First-principles data

r2SCAN+D3(BJ) gives the neutral Sn vacancy in lead metastannate in #63 (30 atoms per supercell) a mean radial displacement of the defect's first coordination shell (positive outward) of 0.286 Å and a maximum host-atom displacement of 1.266 Å.